First-principles data

| Formula | Symmetry | Functional | Result |
|---|---|---|---|
| cubic As2Si | - | DFT-r2SCAN | mean atoms-in-molecules (AIM) charge on Si 1.05 e; mean atoms-in-molecules (AIM) charge on As -0.53 e |
| B2Se6Sr | #36 | r²SCAN+rVV10 | m_e* 1.00 m_0 |